## cubic AlAuMgSc (F-43m)
r2SCAN meta-GGA results
number of 3d electrons per scandium atom in filled states: 2.1
band center ε_3d − EF of occupied Sc states: -2.25 eV
number of 5d electrons per gold atom in filled states: 9.6
band center ε_5d − EF of occupied Au states: -5.32 eV
number of 3p electrons per aluminum atom in filled states: 2.9
band center ε_3p − EF of occupied Al states: -2.80 eV